Simulation summary

compound & system & theory & result \\
\hline
layered hexagonal (held flat) AlN with Ga on 16.7% of the cation sites and Lu on 16.7% of the cation sites & stress-free, one quasi-random Al32Ga8Lu8N48 cell & r2SCAN+rVV10 & average Bader charge per Al atom 2.51 e; average Bader charge per Ga atom 1.68 e; average Bader charge per Lu atom 1.93 e; average Bader charge per N atom -2.27 e \\
rock salt AlN with P on 4.17% of the anion sites & no applied stress or strain, modeled with an Al48P2N46 cell & r2SCAN+rVV10 & average Bader charge per Al atom 2.54 e; average Bader charge per N atom -2.54 e; average Bader charge per P atom -2.50 e \\